We ran rev-vdW-DF2 on cubic Y$_4$PoTe$_3$ (space group Pm$\bar{3}$m, cubic) (remark: doubtful: the cell and its end members may not have kept one structure) and found that its energy of mixing from YPo and YTe in the Fm-3m structure is 7.561 meV/atom.
When a neutral vacancy on the Mg sublattice in cubic MgScNi$_4$ (space group F$\bar{4}$3m, cubic) (24-atom supercell, referenced to the pure elements) is calculated with HSE06 hybrid DFT (remark: doubtful: it includes the strain energy of another functional's geometry), the defect formation energy is 1.97 eV.